Simulation summary

monoclinic Pd2Au3In2 (C2/m, #12) by r2SCAN meta-GGA → interband ε2 (3 eV) 9.1, interband ε2 (5 eV) 6.3
hexagonal ordered ScSe0.5S0.5 (P6_3/mmc, #194) by r2SCAN meta-GGA → interband ε2 (0.5 eV) 62, interband ε2 (0.75 eV) 49, interband ε2 (1 eV) 28, interband ε2 (1.25 eV) 15, interband ε2 (1.5 eV) 14, interband ε2 (2 eV) 10
SrAg4As2 (P42/mnm) by r2SCAN meta-GGA → interband ε2 (3 eV) 12, interband ε2 (5 eV) 5.9
tetragonal SrMg4Ge2 (P4_2/mnm, #136) by r2SCAN meta-GGA → interband ε2 (0.5 eV) 36, interband ε2 (0.75 eV) 21, interband ε2 (1 eV) 18, interband ε2 (1.25 eV) 23, interband ε2 (1.5 eV) 23, interband ε2 (2 eV) 25
orthorhombic Y2HfCu4Ge4 (Immm, #71) by r2SCAN meta-GGA → interband ε2 (0.5 eV) 26, interband ε2 (0.75 eV) 29, interband ε2 (1 eV) 26, interband ε2 (1.25 eV) 26, interband ε2 (1.5 eV) 20, interband ε2 (2 eV) 18
Cs4PtH6 (Im-3m) by r2SCAN+rVV10 → interband ε2 (0.5 eV) 11, interband ε2 (0.75 eV) 2.8, interband ε2 (1 eV) 1.1, interband ε2 (1.25 eV) 2.1, interband ε2 (1.5 eV) 3.3, interband ε2 (2 eV) 1.0
tetragonal RhIrPt2 (P4/nmm, #129) by r2SCAN meta-GGA → interband ε2 (0.5 eV) 241, interband ε2 (0.75 eV) 127, interband ε2 (1 eV) 74, interband ε2 (1.25 eV) 48, interband ε2 (1.5 eV) 37, interband ε2 (2 eV) 28
tetragonal ScW2Tc3 (P4/mmm, #123) by r2SCAN meta-GGA → interband ε2 (3 eV) 29, interband ε2 (5 eV) 18
hexagonal Y3Sc3IrSi2 (P-62m, #189) by r2SCAN meta-GGA → interband ε2 (3 eV) 11, interband ε2 (5 eV) 7.2
Ti3CrCo2 (Cmmm) by r2SCAN meta-GGA → interband ε2 (0.5 eV) 62, interband ε2 (0.75 eV) 31, interband ε2 (1 eV) 24, interband ε2 (1.25 eV) 25, interband ε2 (1.5 eV) 24, interband ε2 (2 eV) 24
orthorhombic La3MoC3 (Cmcm, #63) by r2SCAN meta-GGA → interband ε2 (0.5 eV) 14, interband ε2 (0.75 eV) 13, interband ε2 (1 eV) 12, interband ε2 (1.25 eV) 15, interband ε2 (1.5 eV) 12, interband ε2 (2 eV) 14
tetragonal VCo2Rh (P4/mmm, #123) by r2SCAN meta-GGA → interband ε2 (0.5 eV) 56, interband ε2 (0.75 eV) 52, interband ε2 (1 eV) 47, interband ε2 (1.25 eV) 41, interband ε2 (1.5 eV) 43, interband ε2 (2 eV) 49